DFT results

PBE+D3 predicts that As replacing Sb (AsSb) (site 1 of 3) in BiSbTe2 in P3m1 (1 in 9) (remark: doubtful) has a substitution energy of 0.1 eV.

LDA predicts that Ti replacing Ta (TiTa) in Li2TaNbO6 in R3 (1 in 4) (remark: doubtful: it includes the strain energy of another functional's geometry) has a substitution energy of 2.5 eV.

PBEsol gives Nb replacing Ta (NbTa) in CsCl-type TaMo (1 in 16) a substitution energy of 0.1 eV.

MACE-MPA-0 (machine-learned potential) predicts that S substituting for N (site 2 of 4) in Zr8CN7 in P-1 (1 in 14) has a substitution energy of 1.7 eV.

AM05 gives Ta replacing Ti (TaTi) (site 1 of 2) in TiSi2C3 in P3m1 (1 in 8) (remark: doubtful: it includes the strain energy of another functional's geometry) a substitution energy of 0.8 eV.

r²SCAN gives As replacing S (AsS) (next to 1 Ge and 2 Sn) in SnGeS3Se in C2/m (1 in 12) a substitution energy of 1.7 eV.

PBE gives Zr substituting for Hf in Ti2HfCN2 in P3m1 (1 in 4) a substitution energy of 0.2 eV.

SevenNet-l3i5 (machine-learned potential) gives B replacing Sn (BSn) (next to 1 C) in Sn2CGe in Cm (1 in 18) a substitution energy of -0.2 eV.